We ran r²SCAN on V₄Ni₂P₃ (space group Amm2) and found that its E_f is -0.8 eV/atom. When TiCrRhAl (space group F-43m) is calculated with r²SCAN, the E_f is -0.6 eV/atom.